First-principles data

We ran r2SCAN on RhFeLaSi2 in P4/nmm (element: Fe) and found that its range of ⁵⁷Fe Mössbauer isomer shifts across sites is 0.00 mm/s and its ⁵⁷Fe quadrupole splitting is 0.21 mm/s.